We ran HSE06 on Cs<sub>2</sub>AcLaSeS<sub>3</sub> (Pm, monoclinic) and found that its density is 4.809 g/cm³, its mean distance to the nearest neighbour is 3.114 Å, its lattice constant a is 7.692 Å, its lattice constant b is 4.442 Å, its lattice constant c is 8.555 Å and its β of the conventional cell is 107.6 °.

We ran HSE06 on Y<sub>3</sub>CuZn<sub>2</sub> (P-3m1, trigonal) and found that its volume is 22.6 Å³ per atom.

When TiSi<sub>4</sub>C<sub>5</sub> (I-4m2, tetragonal) is calculated with PBEsol, the computed band gap is 0.89 eV.

When ScZrRuCo (P4mm, tetragonal) ((100) plane strained biaxially by -2.4%) is calculated with HSE06, the lowest optical phonon at the zone centre (negative if imaginary) is 129.2 cm⁻¹.